Simulation summary

Fe2BaPAs [I4mm] | SevenNet-l3i5 (machine-learned potential) (remark: without LO-TO splitting) | highest zone-center phonon: 402 cm-1
GaBP2 [R3m], (11-20) surface, 5.2 Å film | DFT (LDA) | surface energy: 1.05 J/m2
TiNbGe4 [F222], (110) surface, 6.6 Å film | DFT (PBE) | mean distance to the nearest neighbour: 2.559 Å | distance between the film's outermost nuclei: 6.266 Å | shortest distance between two atoms: 2.514 Å
Pt4GeSi [C2/m] | PET-OMAD-S (machine-learned potential) | lowest optical phonon at the zone centre (negative if imaginary): 42.95 cm⁻¹
B2 SiRu(110), 10.3 Å thick layer | RPBE (remark: doubtful: it includes the strain energy of another functional's geometry) | surface energy: 1.33 J/m2
hafnium titanium silicide (HfTiSi4) [C2/m], point defect Al(Si) (next to 3 Hf, 4 Si and 1 Ti), 6.25% Al-doped | DFT (PBE) | lattice constant a: 14.06 Å | lattice constant b: 3.638 Å | lattice constant c: 7.264 Å | mean distance from the doped site to its 8 nearest neighbours: 2.700 Å | change in volume per atom: 0.478 %
cubic InN(110), 14.1 Å thick layer | DFT (r2SCAN) | surface energy: 1.53 J/m2
barium titanium nickel antimonide (BaTiNi2Sb2) [R3m] | MACE-MPA-0 (machine-learned potential) | lowest optical phonon at the zone centre (negative if imaginary): 69.21 cm⁻¹
Sn3SSe5 [R3], free-standing 2D crystal, thickness of 2 layers | PBE+D3(BJ) | cleavage energy: 0.36 J/m2
sapphire (Al2O3), point defect N(O), on 1 of 24 sublattice sites | DFT (LDA) (remark: doubtful: it includes the strain energy of another functional's geometry) | substitution energy: 5.81 eV
HfO2 [P42/nmc] | DFT (PBE) | lattice constant a: 3.605 Å | lattice constant c: 5.229 Å | density: 10.29 g/cm³ | mean distance to the nearest neighbour: 2.081 Å | shortest distance between two atoms: 2.081 Å [expt.: HfO2 (phase not stated): density = 10.2 g/cm³]
titanium tantalum aluminum carbide (TiTaAlC) [P6_3mc] | DFT (PBE) | formation energy: -0.70 eV/atom
lead tin selenide (PbSn4Se5) [I4/mmm], (110) facet, 12.0 Å thick layer | PET-OMat-S (machine-learned potential) | surface energy: 0.07 J/m2
Sb2Se2Te [R-3m], free-standing 2D crystal, layer number N = 1 | PBE+D3(BJ) | computed smallest direct gap: 1.026 eV
TaW3 [Cmmm], (010) surface, 6.8 Å film | PET-OMat-S (machine-learned potential) | surface energy: 3.05 J/m2
PAsO4 [Pnma], point defect Si(P), on 1 of 8 sublattice sites | r²SCAN+D3(BJ) | net spin moment of the cell: 1 μB | largest spin moment on one atom: 0.604 μB
barium strontium indium oxide (BaSrIn2O5) [Cc] | hybrid DFT (HSE06) | computed widest gap near the Fermi level: 2.217 eV | computed gap between filled and empty levels: 2.217 eV
SnGeSi6C8 [Cm] | GFN1-xTB (tight binding) | bulk modulus: 195 GPa
Mg3P2 [Pn-3m], (111) surface, 10.4 Å film | DFT (PBEsol) | electron affinity: 3.04 eV
delafossite RhCuO2, point defect Pb(Rh), on 1 of 7 sublattice sites | LDA+U | computed gap between filled and empty levels: 0.000 eV
Bi2Te3 [R-3m], sheet, 3 layers | PBE+D3(BJ) | cleavage energy: 0.46 J/m2
NaBi, (110) film, about 7 Å thick ({100} on the underlying cubic axes), with Li for the outermost Na | DFT (PBE) | work function: 4.25 eV
Cs2Mg2Br3I3 [Pm] | MACE-MPA-0 (machine-learned potential) | volume: 39.3 Å³/atom
hexagonal La2O3 [P-3m1], (0001) surface, 6.0 Å film | WC | ionization potential: 5.47 eV